Simulation summary

Crystal	Space group	Theory	Result
K2Mn2MoN4	P42/nnm	DFT-r2SCAN	largest atomic magnetic moment 3.66 Bohr magnetons; spontaneous magnetization 0.00 T; energy of the lowest non-ferromagnetic order relative to the ferromagnetic state -272 meV per magnetic atom
Lu2Ti2O5Se2	I4/mmm	DFT-r2SCAN	clamped-ion permittivity ε∞ computed with the r2SCAN functional 6.94